First-principles data

r2SCAN+rVV10 run on Cl-covered In0.5Ga0.5As(110) at a coverage of 12.3 Cl atoms/nm², starting from the clean surface, 1.46 nm^2 surface supercell (remark: a rebuilt layer, which a real surface needn't reach; from a provisional projection; the alloy is an ordered stand-in) finished: mean Cl-In ICOHP (added Cl bonded to 1 In) = -5.16 eV, mean Cl-In bond order ICOBI (added Cl bonded to 1 In) = 0.76
r2SCAN+rVV10 run on bare Ge(100) in the p(2×2) buckled-dimer reconstruction, surface Ge atom (bonded to 3 Ge, and to Cl of the adsorbate; 0.6 Å below the adsorbate-free surface's top heavy atom; one of 2 alike) beside the adsorbed product of the step TiCl4 → TiCl3* + Cl*, adsorbate coverage of 0.78 per nm² (remark: the product may have lower forms) finished: shortest bond length Ge-Ge = 2.46 Å, longest bond length Ge-Ge = 2.53 Å, bond length Ge-Cl (to the adsorbate) = 2.19 Å
r²SCAN run on indium zinc oxide (amorphous, 2 In per 1 Zn), Zn atom (bonded to 4 O; 3.67 Å from the defect) at interstitial H (charge +1; as a hydroxyl; nearest metals Zn at 2.3 Å, In at 2.6 Å, In at 2.7 Å, In at 2.7 Å and In at 2.8 Å) (remark: not checked against measurements; a learned potential made the glass; the structure isn't a minimum in HSE06; without the cell's charged background, about 0.2 eV higher per unit of positive charge; with the core hole its sign may differ) finished: initial-state Zn 1s binding-energy shift (relative to its element's mean in the defect-free film) = 0.21 eV, initial-state Zn 1s binding-energy shift (relative to the same atom without the defect) = 0.19 eV
DD-PBE0 on r2SCAN geometries run on an extra Ti atom in organosilicate glass (SiCOH) with CH2 as a quarter of its bridges, charge +3, Fermi level at mid-gap, mean over cells' lowest sites (remark: not checked against measurements; the glass is a bond-switching model) finished: solution energy (against a free Ti atom) = 0.62 eV
HSE06 run on N_O near the Al2O3/Al0.25Ga0.75N(0001) interface, 0.7 Å from interface 1 into the amorphous Al2O3 layer, Ga-polar Al0.25Ga0.75N(0001) in contact with a-Al2O3, site with 2 Al, 1 Ga nearest neighbours (remark: one site in one model) finished: net spin moment (charge state +1) = 0.00 μB, length of the N atom's shortest bond, to N (charge state +1) = 1.593 Å, intrinsic atomic orbital (IAO) charge of the N atom (charge state +1) = -0.66 e
r2SCAN on HSE06 geometries run on wurtzite gallium(III) nitride, substitutional K on the Ga site, charge -1, spin 1/2, about Cs symmetry, nucleus: Ga with 4 N at 1.93 to 1.95 Å, 4.59 Å from the atom with the most spin, mean of 2 alike finished: quadrupole coupling eQVzz/h of ⁶⁹Ga = -3.52 MHz, net spin on the atom (in its Voronoi cell) = 0.004 electrons
LAK on r2SCAN geometries run on indium gallium oxide (amorphous, 1 In per 5 Ga), Ga atom (bonded to 5 O; 3.67 Å from the defect) at interstitial H (charge -1; as a hydroxyl; nearest metals Ga at 2.4 Å, Ga at 2.6 Å, Ga at 2.7 Å, Ga at 2.7 Å and Ga at 2.8 Å) (remark: such values missed their lab check; a learned potential made the glass; metals trap two of the electrons, and in HSE06 such forms are almost never as stable as charge +1) finished: quadrupole coupling C_Q of ⁷¹Ga = 11.3 MHz
r2SCAN ΔSCF on r2SCAN+rVV10 geometries run on bare GaAs(110), surface Ga atom (bonded to 3 As, and to As of the adsorbate; 0.5 Å below the adsorbate-free surface's top heavy atom) beside intact adsorbed AsH3, coverage 0.74 per nm² (remark: its lab check passed, but had no case like this; its calibration, in a metal, may not carry over) finished: core-level Ga 2p3/2 binding energy (from the vacuum level of the adsorbate-free surface, calibrated to one measured line) = 1121.98 eV